DFT results

Sc4CuC2Sb [#187]; HSE; density of states within about 0.4 eV of the Fermi level: 0.409 states/eV per atom
ordered Ga0.4Al0.6P0.4Sb0.6 [#8]; GW (G₀W₀@r²SCAN); calculated band gap: 1.03 eV
Ti2TaAl9 [#69], V_Al× center (site 2 of 4), relative to the pure elements, supercell of 36 atoms; OFR2 (remark: doubtful: it includes the strain energy of another functional's geometry); formation energy: 2.73 eV
NbPdGe [#189], V_Ge× center (next to 6 Nb and 3 Pd), 27-atom host supercell; GGA-PBEsol; density of states within about 0.4 eV of the Fermi level: 0.732 states/eV per atom